BaAu2Al3 (space group P6/mmm) by PET-OMAD-S (machine-learned potential) → incompressibility 75 GPa
AsBaBrMg (space group #129) by HSE06 → incompressibility 33 GPa
AsBiCaO6 (space group #149) by LDA → incompressibility 113 GPa
Pb5SnTe6 (space group #162) by HSE06 → incompressibility 41 GPa